Computed values

| Crystal | Symmetry | System | Theory | Nearest-neighbor Ti-N distance (charge state +1) [Å] | Displacement of Ti from the lattice site in charge state +1 [Å] | Nearest-neighbor Ti-N distance (charge state 0) [Å] | Displacement of Ti from the lattice site in charge state 0 [Å] |
|---|---|---|---|---|---|---|---|
| ordered In0.125Al0.875N | Cm | point defect Ti_In, atomically ordered alloy | HSE06 hybrid DFT | 1.90 | 0.03 | 1.97 | 0.06 |